First-principles data

Q: What does r2SCAN on HSE06 geometries give for a La–Zr defect pair (La_Hf–Zr_Hf) in baddeleyite-type HfO2 (charge 0, spin 1/2, about C1 symmetry, nucleus: Hf with 7 O at 2.00 to 2.29 Å, 2.1 Å from the atom with the most spin) (remark: the isotropic part lacks core polarization)?
A: The ¹⁷⁷Hf Fermi contact hyperfine interaction is -19.6 MHz and the ¹⁷⁷Hf dipolar HFC A_dip (A∥ = A_iso + 2A_dip) is -1.08 MHz.